Simulation summary

transition-state theory on optB88-vdW//r²SCAN+rVV10 predicts that (cyclopentadienyl)trimethoxohafnium adsorbed on a full inhibitor layer of bis(dimethylamino)dimethylsilane (bound by SiMe2(NMe2)2 + H* → SiC4H12N* + C2H7N; 2.1 per nm²), less one molecule per cell, on amorphous SiO2 with 4.1 OH per nm² (1.45 nm² cell) (remark: not checked against measurements; one patch of a glass that a learned potential made; the reference layer relaxed to a lower form; the slab has a lower form; with estimated vibrations) has a molecular desorption activation energy from the local Arrhenius slope at 250 °C of 1.04 eV, a log10[k_des,mol (s⁻¹)] at 150 °C of 5.9, a log10[k_des,mol (s⁻¹)] at 250 °C of 8.3 and a log10[k_des,mol (s⁻¹)] at 350 °C of 9.9.